Calculated properties

Al(C2H5)3I_ads + Cu_ads → Al(C2H5)2I_ads + Cu(C2H5)_ads on the θ-CuAl2(101) surface terminated by both Al and Cu by harmonic transition-state theory on rev-vdW-DF2 (remark: this method missed its lab check on barriers; a lower path, on which other bonds change too, may exist; only an estimate, as no saddle converged) -> log10 k_fwd (s⁻¹ per site, unit coverages) at 200 °C 6.6, log10 k_fwd (s⁻¹ per site, unit coverages) at 300 °C 7.7, log10 k_fwd (s⁻¹ per site, unit coverages) at 400 °C 8.4
bare, unpassivated (110) GaAs, Cl atom (bonded to Ta; one of 5 alike) of intact adsorbed TaCl5, coverage 0.74 per nm² by r²SCAN ΔSCF on r²SCAN+rVV10 geometries (remark: not checked against measurements) -> initial-state contribution to the Cl 2p3/2 XPS shift relative to Cl bonded to Ta in the isolated TaCl5 molecule, averaged over 5 such atoms -0.16 eV
GaN, (V_N–P_N) defect complex, net spin 1 μB at charge +2 and 0 μB at charge +1 by HSE06 hybrid DFT (remark: one charge is never the lowest (negative U); such values missed their lab check) -> FWHM at 0 K of the luminescence from electron capture by a centre of charge +2 0.41 eV
Cl-adsorbed Au(111) (θ = 20.6 Cl/nm², initially adsorbate-free surface), removal of one surface atom as AuCl2(g), 0.87 nm² cell by rev-vdW-DF2//r²SCAN+rVV10 (remark: not checked against measurements; a lower structure may exist; a rebuilt layer, which a real surface needn't reach; an upper bound) -> minimum removal energy over the sites sampled, any ligands coming from the surface 1.73 eV
an O vacancy near the interface of Si2N2O on Si(001), 0.3 Å into the amorphous Si2N2O from interface 1, at a site bonded to 2 Si by r2SCAN meta-GGA (remark: one site in one model; a metastable level in HSE06; the carrier is trapped on other atoms nearby; not converged with the cell's size; the same calculation in HSE06 missed its lab check) -> (+2/+1) charge transition level above the Si VBM 0.07 eV
the reaction IrH(PF3)4* → Ir(PF3)4* + H* on Ir(111) precovered with 5.0 O per nm², 1.61 nm² cell by harmonic transition-state theory on optB88-vdW//rev-vdW-DF2 (remark: the same calculation in rev-vdW-DF2 missed its lab check on clean surfaces' barriers; any barrier to entering the layer is left out; the saddle is mainly another motion than the bond's breaking) -> log10 γ (reaction probability per gas-phase collision with the surface, no blocking by the layer, 300 °C) -2.8
beta-Ga2O3, (H_i–Sn_Ga) defect complex, charge 0, on the Ga site with 6 O at 1.94 to 2.07 Å, atom: Sn with 6 O at 2.02 to 2.12 Å, part of the defect by r²SCAN ΔSCF (remark: such values missed their lab check, which had only other elements) -> ΔEB(Sn 3d) relative to Sn_Ga (q = +1) -0.36 eV, Sn 3d BE shift due to initial-state effects, relative to the Sn-on-Ga defect at q = +1 -0.34 eV, final-state screening term in ΔEB(Sn 3d) relative to Sn_Ga(q = +1) -0.02 eV
4H-SiC(0001) surface with every top Si atom bearing one H, once 6.1 HCl/nm² have been adsorbed, removal of one surface atom as SiCl3(g), 0.98 nm² cell by rev-vdW-DF2//r²SCAN+rVV10 (remark: not checked against measurements; a rebuilt layer, which a real surface needn't reach; an upper bound; on the hexagonally stacked one of this polytype's two terraces) -> minimum removal energy over the sites sampled, any ligands coming from the surface 3.76 eV
(101)-oriented α-cristobalite SiO2 with 4.9 single surface silanol groups per square nanometer, etch step (*CH2)(*O)2SiF + H(g) → (*CH2)(*O)SiHF + *O• (H• breaking the Si-O back bond, from the Si side; CH2 in place of one of the site's O neighbours), 1.63 nm² cell by HSE06-D3(BJ)//r²SCAN+rVV10 with a ωB97M-V cluster correction (remark: not checked against measurements) -> pre-reaction adsorption energy (negative = favorable) -0.01 eV, E_rxn (product minus isolated reactants) 2.08 eV
chlorinated α-Al2O3(0001) slab with a terminal Cl density of 5.1 nm⁻² and a bridging OH density of 5.1 nm⁻², N atom (in C6H18N3Zr; bonded to 2 C and Zr; one of 2 alike) of the adsorbed product of the step O-H* + Zr(NMe2)4 → O-Zr(NMe2)3* + HNMe2, coverage 0.73 per nm² by r²SCAN on r²SCAN+rVV10 geometries (remark: the product may have lower forms) -> N Bader charge (ground state) -1.26 e, Bader atomic charge q(N) in the core-hole final state, hole charge counted -1.20 e, screening electrons gained by the adsorbate with the core hole (Bader count, which overstates charge transfer) 0.16, highest minus lowest initial-state N 1s core-level shift (CLS) among like atoms 0.09 eV
bare Ru(0001) surface, band of the symmetric Ru-N stretch of N bonded to two C and two Ru (mixed with the motion of the slab's own bonds; one mode per cell) at the reacting site before the step NMe2* → NMe* + CH3* (earlier: NMe2 is adsorbed alone), 1.0 nm² cell by r²SCAN+rVV10 (remark: not checked against measurements) -> IR intensity per cell with the field normal to the surface 1.5 km/mol
vacuum-separated HfO2 (001) slab containing 6 cation planes and constructed from the antipolar orthorhombic structure (space group Pbca), indexed on a 10.0 × 5.2 × 5.0 Å cell, bare, doped with 1 Ti for Hf per 52 Å² cell, dopants in the outermost cation layer by one-shot HSE06 on r²SCAN+rVV10 orbitals and geometries (remark: the same calculation in r2SCAN+rVV10 missed its lab check) -> energy of Ti segregation from the film's central layers (negative if exothermic) -1.067 eV per Ti
rhombohedral Pb2ZrTiO6 (R3m), Au_i, with the pure elements as reservoirs by HSE06 hybrid DFT (remark: a lower state may be missing; not checked against measurements) -> midgap formation energy 4.08 eV, favored charge state for the Fermi level at the gap center 1 e, ΔEf(q = +3) with the Fermi energy at the VBM -1.23 eV, ΔEf(q = +1) with the Fermi energy at the VBM 2.12 eV, ΔEf(q = -1) with the Fermi energy at the VBM 7.75 eV
HfO2 (P21/c), (101) surface, baddeleyite structure, axes a < b < c, β = 100°, 16.8 Å slab, relaxed in the 1×1 cell, cut between atomic planes 1.10 Å apart, with O outermost on both sides, for the O atom 0.40 Å below the outermost atom by r2SCAN meta-GGA -> vertical shift from the bulk lattice site (positive towards the vacuum) 0.32 Å, in-plane shift Δr∥ from the bulk lattice site 0.28 Å, partial charge from Bader analysis -1.27 e, nearest O–Hf separation 1.968 Å
free sheet of graphene, recoil ejection of C from the surface, kick along the outward normal to the C atom, which has 3 C-C bonds to the surface and is outermost, 3.91 nm² cell at 0 K, one trajectory after a recoil of 21.82 eV by r²SCAN molecular dynamics -> normal kinetic energy of the C atom at 2.92 fs 19.66 eV, normal kinetic energy of the C atom at 6.14 fs 14.43 eV, normal kinetic energy of the C atom at 9.32 fs 10.02 eV, normal kinetic energy of the C atom at 14.07 fs 5.85 eV, normal kinetic energy of the C atom at 20.46 fs 3.21 eV, normal kinetic energy of the C atom at 27.24 fs 2.22 eV
gaseous Ni(allyl)(hfac), name: (allyl)(hexafluoroacetylacetonato)nickel by binary-encounter-Bethe (BEB) theory on Hartree-Fock orbitals with an ωB97M-V threshold (remark: not checked against measurements; its ionization threshold is unsure) -> total electron-impact ionization cross section at 70 eV 22.5 Å², total electron-impact ionization cross section at 100 eV 23.9 Å², total electron-impact ionization cross section at 200 eV 21.7 Å², total electron-impact ionization cross section at 500 eV 14.3 Å², total electron-impact ionization cross section at 1000 eV 9.12 Å²